First-principles data

crystal  space group  method  magnetization M [μ_B/atom]
MgPdBr₆ (magnesium palladium bromide)  P-31c  r2SCAN  0.00
NaTa6W7Sb2  P4/mmm  r2SCAN  0.00
ordered ZnTe₀.₂S₀.₈  I-4  r2SCAN  0.00
CaYZrSb₃ (calcium yttrium zirconium antimonide)  Imm2  r2SCAN  0.00